Simulation summary

r²SCAN with HSE06 band edges gives the Cd_i defect in Be2CdSe3 [Fdd2, #43] a zero-phonon line for hole capture in charge state +1 of 1.73 eV, a structural relaxation energy after a defect of charge +1 captures a hole of 0.37 eV, an E_em (radiative h⁺ capture, initial charge +1) of 1.36 eV and a free-to-bound emission linewidth at 300 K (hole capture in charge state +1) of 0.36 eV.
HSE06 hybrid DFT predicts that the trinickel diborate kotoite(011) surface (O-terminated, with NiO beneath, from the bulk band edges) has an ionization energy of 6.94 eV.
HSE06 hybrid DFT gives AlPSe [C2/m] a calculated monolayer energy gap of 1.69 eV.
HSE06 hybrid DFT gives a substitutionally disordered alloy of LaP0.511Sb0.489 [Fm-3m, #225] a calculated bandgap energy of 0.00 eV.